Crystal  System  Theory  Remark  Result
gaseous Si(OEt)2  name: diethoxosilicon  binary-encounter-Bethe (BEB) theory on G0W0 levels//ωB97X-D3(BJ)  this method missed its lab check  maximum total electron-impact ionization cross section 18.3 Å²
gaseous FeH(CO)4  name: tetracarbonylhydridoiron  binary-encounter-Bethe (BEB) theory on G0W0 levels//ωB97X-D3(BJ)  not checked against measurements  maximum total electron-impact ionization cross section 16.1 Å²; position of the maximum in the electron ionisation cross-section 98 eV
gaseous Te(NH2)  name: amidotellurium  binary-encounter-Bethe (BEB) theory on Hartree-Fock orbitals with an ωB97M-V threshold  this method missed its lab check  maximum total electron-impact ionization cross section 7.99 Å²
gaseous Si(SiMe3)F2  name: difluoro(trimethylsilyl)silicon  binary-encounter-Bethe (BEB) theory on G0W0 levels//ωB97X-D3(BJ)  this method missed its lab check  maximum total electron-impact ionization cross section 17.7 Å²